| compound | symmetry | method | remark | decomposition energy for loss of solid I [eV per I atom] |
|---|---|---|---|---|
| triclinic La$_6$PtI$_{10}$ | P-1 | r²SCAN+rVV10 | the crystal is unstable | 1.86 |
| trigonal MgZr$_2$I$_6$ | P-3m1 | r²SCAN+rVV10 | the crystal is unstable | 1.47 |
| hexagonal Cs$_2$CaScI$_6$ | P-6m2 | r²SCAN+rVV10 | the crystal is unstable | 1.98 |
| rhombohedral Ca$_3$InTeI$_5$ | R3m | optB86b-vdW | the crystal is unstable | 0.83 |
| orthorhombic La$_3$GaI$_4$ | Immm | rev-vdW-DF2 | the crystal is unstable | 1.34 |